Computed values

Calculations on aqueous [TeO2(C6H4O2)(OH)2]²⁻ (octahedral, singlet, ligand bound by 2 phenolic O; ligand, in any protonation state: catecholate) with ωB97M-V/SMD//B3LYP-D4 with no outer waters yield a lowest Wiberg bond order from Te to the ligand's phenolic O of 0.41, a highest Wiberg bond order from Te to the ligand's phenolic O of 0.43, a minimum Wiberg index of the Te=O bonds of 0.88, a max WBI(Te–O_oxo) of 0.89 and a bond order between tellurium and coordinated OH⁻ from Wiberg analysis of 0.51.